{"formula": "hydrogenated amorphous carbon (a-C:H) with 36% H (modelled as C96H54)", "case": "reaction C=C + H2O → C(OH)-CH of one molecule with one C=C bond, at one 1.35 Å bond picked for a low transition state, with the attacked C bonded to 3 C, and the double bond's other C to 3 C at angles of 109° and 115° to the bond, at the transition state", "xc": "r2SCAN+rVV10", "remark": "the glass is a bond-switching model", "Bader atomic charge Q of the attacked carbon centre [e]": -0.06, "Bader charge of the double bond's other C [e]": -0.05, "Bader charge of the molecule-derived O [e]": -1.23, "Bader charge of the transferred hydrogen [e]": 0.22}